Computed values

ThTc₂Si₂ (I4/mmm, no. 139) was studied in r2SCAN meta-GGA, where its magnetic moment equals 0.00 Bohr magnetons per atom.

Within r2SCAN meta-GGA, the (10-11) surface of DyZn5 (P6/mmm) is found to have a surface energy σ of 1.38 J m⁻².

SrSn₃O₄ (P6̄2c, no. 190) was studied in r2SCAN meta-GGA, where its E_form equals -1.83 eV/atom.

Within strained cells' levels (r2SCAN, without spin-orbit coupling), CdInPS (R3m, no. 160) is found to have a deformation potential constant E_1 for electrons of 5.1 eV.

Within r2SCAN meta-GGA, TlBiO₃ (R3c, no. 161) is found to have a theoretical density of 9.84 g cm⁻³, an E_compound − E_competing phases of 29 meV/atom and a cohesive energy per atom of 3.58 eV/atom.

Within r2SCAN+rVV10, Na₁₃Cd₂ (P1̄, no. 2) is found to have a volume of 33.0 A^3/atom.

Within phonons at Γ and the response to a field (r2SCAN+rVV10), Sn₂SiSe₆ (C2/c, no. 15) is found to have a total (electronic + ionic) dielectric constant passed to AMSET of 10.3 and an effective POP energy of 18 meV.

BaIn₅ (P6/mmm, no. 191) was studied in anisotropic Eliashberg theory in r2SCAN, where its anisotropic Eliashberg T_c (r2SCAN) equals 4.9 K.